LDA gives Sc2SnO (P63/mmc) a computed band gap of 0.00 eV.
r²SCAN predicts that SrAgBi (P-6m2) has an elastic constant C13 of 11.12 GPa, an elastic constant C33 of 63.86 GPa, an elastic constant C44 of 12.42 GPa, a Poisson's ratio (Hill average) of 0.287, a longitudinal speed of sound in a polycrystal of 3.074 km/s and a transverse speed of sound in a polycrystal of 1.680 km/s.
r²SCAN predicts that HfOS (P213) (-3% uniaxial strain along [001]) has a static dielectric constant of 15.4.
MACE-MPA-0 (machine-learned potential) predicts that Co7Fe (Imm2) has a volume of 11.0 Å³/atom.
rSCAN gives Ca2NbN3 (C2/c) (-3% biaxial strain in the (010) plane, other dimensions held) a computed smallest direct gap of 2.659 eV.
rev-vdW-DF2 gives CeZnIn (P63/mmc) (+2.25% biaxial strain in the (11-20) plane) a density of states within about 0.2 eV of the Fermi level of 2.310 states/eV per atom, a spin polarisation near the Fermi level of 57.57 % and a largest spin moment on one atom of 0.749 μB.
GGA-PBEsol gives Zr5Ru4In (P4/mmm) (-1.2% uniaxial strain along [100]) a volume of 17.7 Å³/atom.
GGA-PBEsol predicts that Cs3AlF6 (I4/mmm) has a formation energy of -3.12 eV/atom.
GFN1-xTB (tight binding) predicts that Cu4CdHgBr8 (Amm2) has a shear modulus (Hill average) of 7.14 GPa, a Young's modulus (Hill average) of 18.65 GPa, a Poisson's ratio (Hill average) of 0.306, a longitudinal speed of sound in a polycrystal of 2.235 km/s and a transverse speed of sound in a polycrystal of 1.181 km/s.
MACE-MPA-0 (machine-learned potential) gives Hf2CoCu3Al2 (P3m1) a shear modulus (Hill average) of 69.03 GPa, a Young's modulus (Hill average) of 178.0 GPa, an elastic constant C11 of 236.8 GPa, an elastic constant C12 of 97.85 GPa, an elastic constant C13 of 86.12 GPa and an elastic constant C33 of 253.0 GPa.
r²SCAN gives AgInSiSe4 (I-4) a bulk modulus of 34 GPa.
LDA predicts that Pb6GeSi5 (P3m1) has a density of states within about 0.4 eV of the Fermi level of 0.332 states/eV per atom.
r²SCAN gives alpha-TiAu (-2% biaxial strain in the (001) plane) a strain normal to the (001) plane of 2.800 %.
OFR2 gives SrCa3Rh2Ag2N2 (Fmmm) (remark: doubtful: it includes the strain energy of another functional's geometry) a formation energy of -0.57 eV/atom.
r²SCAN predicts that In3Ba2SrAsSb2 (Amm2) has a density of states within about 0.2 eV of the Fermi level of 0.424 states/eV per atom.
r²SCAN predicts that KSbTe2 (R3m) (on the lattice of RbSbTe2) has an elastic constant C33 of 40.65 GPa, an elastic constant C44 of 11.16 GPa, a Poisson's ratio (Hill average) of 0.246, a longitudinal speed of sound in a polycrystal of 2.975 km/s, a transverse speed of sound in a polycrystal of 1.727 km/s and an elastic Debye temperature of 169.9 K.